Calculated properties

[transition-state theory on CCSD(T)//PBE0-D3(BJ)] gas-phase reaction SiH(NMe2)3 + H2O → Si(NMe2)3(OH) + H2 (remark: not checked against measurements; the barrier from the reactants' complex may be much higher): log10 of the pseudo-first-order rate coefficient (s⁻¹) at 200 °C under 100 Pa of the co-reactant = -15.1, log10 of the pseudo-first-order rate coefficient (s⁻¹) at 300 °C under 100 Pa of the co-reactant = -12.1, log10 of the pseudo-first-order rate coefficient (s⁻¹) at 400 °C under 100 Pa of the co-reactant = -10.0
[transition-state theory on ωB97M(2)//PBE0-D3(BJ)] gas-phase reaction SnCl4 + HF → SnFCl3 + HCl (remark: not checked against measurements; the barrier from the reactants' complex may be much higher): log10 of the pseudo-first-order rate coefficient (s⁻¹) at 200 °C under 100 Pa of the co-reactant = -3.8, log10 of the pseudo-first-order rate coefficient (s⁻¹) at 300 °C under 100 Pa of the co-reactant = -2.6, log10 of the pseudo-first-order rate coefficient (s⁻¹) at 400 °C under 100 Pa of the co-reactant = -1.7
[transition-state theory on ωB97M-V//PBE0-D3(BJ)] the gas-phase reaction Ga(Me-amd) + H2O → Ga(OH) + HMe-amd, Me-amd: N,N'-dimethylacetamidinato (remark: not checked against measurements; the saddle lies below the separated products; the reactants first form a complex; the barrier from the reactants' complex may be much higher): log10 of the pseudo-first-order rate coefficient (s⁻¹) at 200 °C under 100 Pa of the co-reactant = 3.8, log10 of the pseudo-first-order rate coefficient (s⁻¹) at 300 °C under 100 Pa of the co-reactant = 3.4, log10 of the pseudo-first-order rate coefficient (s⁻¹) at 400 °C under 100 Pa of the co-reactant = 3.2
[transition-state theory on CCSD(T)//PBE0-D3(BJ)] the gas-phase reaction Te(SiMe3)2 + H2O → Te(SiMe3)(OH) + SiHMe3 (remark: not checked against measurements; the barrier from the reactants' complex may be much higher): log10 of the pseudo-first-order rate coefficient (s⁻¹) at 200 °C under 100 Pa of the co-reactant = -31.6, log10 of the pseudo-first-order rate coefficient (s⁻¹) at 300 °C under 100 Pa of the co-reactant = -25.6, log10 of the pseudo-first-order rate coefficient (s⁻¹) at 400 °C under 100 Pa of the co-reactant = -21.3
[transition-state theory on r²SCAN-D4//PBE0-D3(BJ)] gas-phase reaction Ta(NtBu)(NEtMe)3 + NH3 → Ta(NtBu)(NH2)(NEtMe)2 + HNEtMe (remark: not checked against measurements; the barrier from the reactants' complex may be much higher): log10 of the pseudo-first-order rate coefficient (s⁻¹) at 200 °C under 100 Pa of the co-reactant = -1.1, log10 of the pseudo-first-order rate coefficient (s⁻¹) at 300 °C under 100 Pa of the co-reactant = -0.6, log10 of the pseudo-first-order rate coefficient (s⁻¹) at 400 °C under 100 Pa of the co-reactant = -0.3
[transition-state theory on ωB97M(2)//PBE0-D3(BJ)] the gas-phase reaction SiH3(NiPr2) + NH3 → SiH2(NH2)(NiPr2) + H2 (remark: not checked against measurements; the barrier from the reactants' complex may be much higher): log10 of the pseudo-first-order rate coefficient (s⁻¹) at 200 °C under 100 Pa of the co-reactant = -16.1, log10 of the pseudo-first-order rate coefficient (s⁻¹) at 300 °C under 100 Pa of the co-reactant = -12.9, log10 of the pseudo-first-order rate coefficient (s⁻¹) at 400 °C under 100 Pa of the co-reactant = -10.7
[transition-state theory on CCSD(T)//PBE0-D3(BJ)] gas-phase reaction Mg(OMe)2 + NH3 → Mg(NH2)(OMe) + MeOH (remark: not checked against measurements; the saddle lies below the separated products; the reactants first form a complex; the barrier from the reactants' complex may be much higher): log10 of the pseudo-first-order rate coefficient (s⁻¹) at 200 °C under 100 Pa of the co-reactant = 1.3, log10 of the pseudo-first-order rate coefficient (s⁻¹) at 300 °C under 100 Pa of the co-reactant = 2.5, log10 of the pseudo-first-order rate coefficient (s⁻¹) at 400 °C under 100 Pa of the co-reactant = 3.3
[transition-state theory on ωB97M(2)//PBE0-D3(BJ)] the gas-phase reaction Ti(OMe)4 + H2 → TiH(OMe)3 + MeOH (remark: not checked against measurements): log10 of the pseudo-first-order rate coefficient (s⁻¹) at 200 °C under 100 Pa of the co-reactant = -11.8, log10 of the pseudo-first-order rate coefficient (s⁻¹) at 300 °C under 100 Pa of the co-reactant = -9.1, log10 of the pseudo-first-order rate coefficient (s⁻¹) at 400 °C under 100 Pa of the co-reactant = -7.1
[transition-state theory on ωB97M-V//PBE0-D3(BJ)] the gas-phase reaction GeI4 + H2O → GeI3(OH) + HI (remark: not checked against measurements; the barrier from the reactants' complex may be much higher): log10 of the pseudo-first-order rate coefficient (s⁻¹) at 200 °C under 100 Pa of the co-reactant = -8.2, log10 of the pseudo-first-order rate coefficient (s⁻¹) at 300 °C under 100 Pa of the co-reactant = -6.2, log10 of the pseudo-first-order rate coefficient (s⁻¹) at 400 °C under 100 Pa of the co-reactant = -4.8
[transition-state theory on ωB97M-V//PBE0-D3(BJ)] the gas-phase reaction ZnH2 + H2S → ZnH(SH) + H2 (remark: not checked against measurements; the barrier from the reactants' complex may be much higher): log10 of the pseudo-first-order rate coefficient (s⁻¹) at 200 °C under 100 Pa of the co-reactant = -3.4, log10 of the pseudo-first-order rate coefficient (s⁻¹) at 300 °C under 100 Pa of the co-reactant = -2.0, log10 of the pseudo-first-order rate coefficient (s⁻¹) at 400 °C under 100 Pa of the co-reactant = -1.1
[transition-state theory on ωB97M(2)//PBE0-D3(BJ)] gas-phase reaction CoCl2(tmeda) + SiH4 → CoHCl(tmeda) + SiH3Cl, tmeda: tetramethylethylenediamine (remark: not checked against measurements; oxidative addition wasn't searched): log10 of the pseudo-first-order rate coefficient (s⁻¹) at 200 °C under 100 Pa of the co-reactant = -10.8, log10 of the pseudo-first-order rate coefficient (s⁻¹) at 300 °C under 100 Pa of the co-reactant = -8.5, log10 of the pseudo-first-order rate coefficient (s⁻¹) at 400 °C under 100 Pa of the co-reactant = -6.9
[transition-state theory on r²SCAN-D4//PBE0-D3(BJ)] gas-phase reaction Ba(dmap)2 + H2O → Ba(OH)(dmap) + Hdmap, dmap: 1-dimethylamino-2-propoxo (remark: not checked against measurements; the saddle lies below the separated products; the reactants first form a complex; the barrier from the reactants' complex may be much higher): log10 of the pseudo-first-order rate coefficient (s⁻¹) at 200 °C under 100 Pa of the co-reactant = 5.7, log10 of the pseudo-first-order rate coefficient (s⁻¹) at 300 °C under 100 Pa of the co-reactant = 6.5
[transition-state theory on r²SCAN-D4//PBE0-D3(BJ)] the gas-phase reaction Si(OiPr)4 + NH3 → Si(NH2)(OiPr)3 + iPrOH (remark: not checked against measurements; the barrier from the reactants' complex may be much higher): log10 of the pseudo-first-order rate coefficient (s⁻¹) at 200 °C under 100 Pa of the co-reactant = -11.1, log10 of the pseudo-first-order rate coefficient (s⁻¹) at 300 °C under 100 Pa of the co-reactant = -8.8, log10 of the pseudo-first-order rate coefficient (s⁻¹) at 400 °C under 100 Pa of the co-reactant = -7.2
[transition-state theory on PBE0-D3(BJ)] gas-phase reaction Si(nPr)(OMe)3 + HF → SiF(OMe)3 + C3H8 (remark: not checked against measurements; the barrier from the reactants' complex may be much higher): log10 of the pseudo-first-order rate coefficient (s⁻¹) at 200 °C under 100 Pa of the co-reactant = -12.2, log10 of the pseudo-first-order rate coefficient (s⁻¹) at 300 °C under 100 Pa of the co-reactant = -9.7, log10 of the pseudo-first-order rate coefficient (s⁻¹) at 400 °C under 100 Pa of the co-reactant = -7.9
[transition-state theory on PBE0-D3(BJ)] the gas-phase reaction SiH2Cl2 + H2O → SiH2Cl(OH) + HCl (remark: not checked against measurements; the barrier from the reactants' complex may be much higher): log10 of the pseudo-first-order rate coefficient (s⁻¹) at 200 °C under 100 Pa of the co-reactant = -3.2, log10 of the pseudo-first-order rate coefficient (s⁻¹) at 300 °C under 100 Pa of the co-reactant = -2.2, log10 of the pseudo-first-order rate coefficient (s⁻¹) at 400 °C under 100 Pa of the co-reactant = -1.4
[transition-state theory on ωB97M-V//PBE0-D3(BJ)] gas-phase reaction VCp2 + H2O → VCp(OH) + CpH (remark: not checked against measurements; the saddle lies below the separated products; the barrier from the reactants' complex may be much higher): log10 of the pseudo-first-order rate coefficient (s⁻¹) at 200 °C under 100 Pa of the co-reactant = -8.7, log10 of the pseudo-first-order rate coefficient (s⁻¹) at 300 °C under 100 Pa of the co-reactant = -6.5, log10 of the pseudo-first-order rate coefficient (s⁻¹) at 400 °C under 100 Pa of the co-reactant = -4.9
[transition-state theory on r²SCAN-D4//PBE0-D3(BJ)] gas-phase reaction CoCp2 + NH3 → CoCp(NH2) + CpH (remark: not checked against measurements; the saddle lies below the separated products; a ground state's spin is unsure; the products need a change of spin; the barrier from the reactants' complex may be much higher): log10 of the pseudo-first-order rate coefficient (s⁻¹) at 200 °C under 100 Pa of the co-reactant = -10.3, log10 of the pseudo-first-order rate coefficient (s⁻¹) at 300 °C under 100 Pa of the co-reactant = -8.0, log10 of the pseudo-first-order rate coefficient (s⁻¹) at 400 °C under 100 Pa of the co-reactant = -6.4
[transition-state theory on r²SCAN-D4//PBE0-D3(BJ)] the gas-phase reaction ZnCl2 + HF → ZnFCl + HCl (remark: not checked against measurements; the saddle lies below the separated products; the barrier from the reactants' complex may be much higher): log10 of the pseudo-first-order rate coefficient (s⁻¹) at 200 °C under 100 Pa of the co-reactant = 1.1, log10 of the pseudo-first-order rate coefficient (s⁻¹) at 300 °C under 100 Pa of the co-reactant = 2.1, log10 of the pseudo-first-order rate coefficient (s⁻¹) at 400 °C under 100 Pa of the co-reactant = 2.4
[transition-state theory on ωB97M(2)//PBE0-D3(BJ)] gas-phase reaction VEt4 + NH3 → VEt3(NH2) + C2H6 (remark: not checked against measurements; the barrier from the reactants' complex may be much higher): log10 of the pseudo-first-order rate coefficient (s⁻¹) at 200 °C under 100 Pa of the co-reactant = -5.8, log10 of the pseudo-first-order rate coefficient (s⁻¹) at 300 °C under 100 Pa of the co-reactant = -4.4, log10 of the pseudo-first-order rate coefficient (s⁻¹) at 400 °C under 100 Pa of the co-reactant = -3.4
[transition-state theory on PBE0-D3(BJ)] gas-phase reaction AsH2(tBu) + HF → AsH2F + isobutane (remark: not checked against measurements; the barrier from the reactants' complex may be much higher): log10 of the pseudo-first-order rate coefficient (s⁻¹) at 200 °C under 100 Pa of the co-reactant = -21.1, log10 of the pseudo-first-order rate coefficient (s⁻¹) at 300 °C under 100 Pa of the co-reactant = -16.9, log10 of the pseudo-first-order rate coefficient (s⁻¹) at 400 °C under 100 Pa of the co-reactant = -13.9
[transition-state theory on ωB97M(2)//PBE0-D3(BJ)] gas-phase reaction ZrI4 + H2S → ZrI3(SH) + HI (remark: not checked against measurements; the barrier from the reactants' complex may be much higher): log10 of the pseudo-first-order rate coefficient (s⁻¹) at 200 °C under 100 Pa of the co-reactant = -4.9, log10 of the pseudo-first-order rate coefficient (s⁻¹) at 300 °C under 100 Pa of the co-reactant = -3.5, log10 of the pseudo-first-order rate coefficient (s⁻¹) at 400 °C under 100 Pa of the co-reactant = -2.4
[transition-state theory on r²SCAN-D4//PBE0-D3(BJ)] gas-phase reaction Ta(NtBu)(NEt2)3 + H2 → Ta(NtBu)H(NEt2)2 + HNEt2 (remark: not checked against measurements): log10 of the pseudo-first-order rate coefficient (s⁻¹) at 200 °C under 100 Pa of the co-reactant = -7.8, log10 of the pseudo-first-order rate coefficient (s⁻¹) at 300 °C under 100 Pa of the co-reactant = -5.8, log10 of the pseudo-first-order rate coefficient (s⁻¹) at 400 °C under 100 Pa of the co-reactant = -4.5
[transition-state theory on PBE0-D3(BJ)] gas-phase reaction HfCp(NMe2)3 + HF → HfCpF(NMe2)2 + HNMe2 (remark: not checked against measurements; the reactants first form a complex; the barrier from the reactants' complex may be much higher): log10 of the pseudo-first-order rate coefficient (s⁻¹) at 300 °C under 100 Pa of the co-reactant = 6.3, log10 of the pseudo-first-order rate coefficient (s⁻¹) at 400 °C under 100 Pa of the co-reactant = 5.7
[transition-state theory on PBE0-D3(BJ)] gas-phase reaction MoO2(tBu-amd)2 + H2 → MoO2H(tBu-amd) + HtBu-amd, tBu-amd: N,N'-di-tert-butylacetamidinato (remark: not checked against measurements): log10 of the pseudo-first-order rate coefficient (s⁻¹) at 200 °C under 100 Pa of the co-reactant = -11.3, log10 of the pseudo-first-order rate coefficient (s⁻¹) at 300 °C under 100 Pa of the co-reactant = -8.8, log10 of the pseudo-first-order rate coefficient (s⁻¹) at 400 °C under 100 Pa of the co-reactant = -7.0
[transition-state theory on ωB97M-V] the gas-phase reaction Ir(iPr-amd)(chd) + NH3 → Ir(NH2)(chd) + HiPr-amd, chd: 1,3-cyclohexadiene, iPr-amd: N,N'-diisopropylacetamidinato (remark: not checked against measurements; the saddle lies below the separated products; the barrier from the reactants' complex may be much higher): log10 of the pseudo-first-order rate coefficient (s⁻¹) at 200 °C under 100 Pa of the co-reactant = -2.0, log10 of the pseudo-first-order rate coefficient (s⁻¹) at 300 °C under 100 Pa of the co-reactant = -1.4, log10 of the pseudo-first-order rate coefficient (s⁻¹) at 400 °C under 100 Pa of the co-reactant = -0.9
[transition-state theory on r²SCAN-D4//PBE0-D3(BJ)] gas-phase reaction Ru(dmpd)2 + H2 → Ru(dmpd)H + Hdmpd, dmpd: 2,4-dimethylpentadienyl (remark: not checked against measurements; the saddle lies below the separated products; oxidative addition wasn't searched): log10 of the pseudo-first-order rate coefficient (s⁻¹) at 200 °C under 100 Pa of the co-reactant = -11.8, log10 of the pseudo-first-order rate coefficient (s⁻¹) at 300 °C under 100 Pa of the co-reactant = -7.6, log10 of the pseudo-first-order rate coefficient (s⁻¹) at 400 °C under 100 Pa of the co-reactant = -4.7
[transition-state theory on ωB97M-V//PBE0-D3(BJ)] the gas-phase reaction Si3H8 + HF → SiH(SiH3)2F + H2 (remark: not checked against measurements; the barrier from the reactants' complex may be much higher): log10 of the pseudo-first-order rate coefficient (s⁻¹) at 200 °C under 100 Pa of the co-reactant = -11.3, log10 of the pseudo-first-order rate coefficient (s⁻¹) at 300 °C under 100 Pa of the co-reactant = -8.8, log10 of the pseudo-first-order rate coefficient (s⁻¹) at 400 °C under 100 Pa of the co-reactant = -7.0
[transition-state theory on ωB97M-V//PBE0-D3(BJ)] gas-phase reaction MoCpH(CO)3 + H2 → MoH2(CO)3 + CpH (remark: not checked against measurements; the saddle lies below the separated products; oxidative addition wasn't searched): log10 of the pseudo-first-order rate coefficient (s⁻¹) at 200 °C under 100 Pa of the co-reactant = -25.6, log10 of the pseudo-first-order rate coefficient (s⁻¹) at 300 °C under 100 Pa of the co-reactant = -19.6, log10 of the pseudo-first-order rate coefficient (s⁻¹) at 400 °C under 100 Pa of the co-reactant = -16.1
[transition-state theory on CCSD(T)//PBE0-D3(BJ)] gas-phase reaction BiH3 + H2O → BiH2(OH) + H2 (remark: not checked against measurements; the barrier from the reactants' complex may be much higher): log10 of the pseudo-first-order rate coefficient (s⁻¹) at 200 °C under 100 Pa of the co-reactant = -15.1, log10 of the pseudo-first-order rate coefficient (s⁻¹) at 300 °C under 100 Pa of the co-reactant = -11.8, log10 of the pseudo-first-order rate coefficient (s⁻¹) at 400 °C under 100 Pa of the co-reactant = -9.5
[transition-state theory on PBE0-D3(BJ)] gas-phase reaction POCl3 + NH3 → POCl2(NH2) + HCl (remark: not checked against measurements; the barrier from the reactants' complex may be much higher): log10 of the pseudo-first-order rate coefficient (s⁻¹) at 200 °C under 100 Pa of the co-reactant = -7.5, log10 of the pseudo-first-order rate coefficient (s⁻¹) at 300 °C under 100 Pa of the co-reactant = -5.7, log10 of the pseudo-first-order rate coefficient (s⁻¹) at 400 °C under 100 Pa of the co-reactant = -4.5
[transition-state theory on ωB97M-V//PBE0-D3(BJ)] gas-phase reaction Ga(NEtMe)3 + H2S → Ga(NEtMe)2(SH) + HNEtMe (remark: not checked against measurements; the reactants first form a complex; the barrier from the reactants' complex may be much higher): log10 of the pseudo-first-order rate coefficient (s⁻¹) at 200 °C under 100 Pa of the co-reactant = 1.7, log10 of the pseudo-first-order rate coefficient (s⁻¹) at 300 °C under 100 Pa of the co-reactant = 1.6, log10 of the pseudo-first-order rate coefficient (s⁻¹) at 400 °C under 100 Pa of the co-reactant = 1.6
[transition-state theory on r²SCAN-D4//PBE0-D3(BJ)] gas-phase reaction Ir(EtCp)(CO)2 + H2 → IrH(CO)2 + EtCpH (remark: not checked against measurements; the saddle lies below the separated products; oxidative addition wasn't searched): log10 of the pseudo-first-order rate coefficient (s⁻¹) at 200 °C under 100 Pa of the co-reactant = -11.8, log10 of the pseudo-first-order rate coefficient (s⁻¹) at 300 °C under 100 Pa of the co-reactant = -8.9, log10 of the pseudo-first-order rate coefficient (s⁻¹) at 400 °C under 100 Pa of the co-reactant = -7.0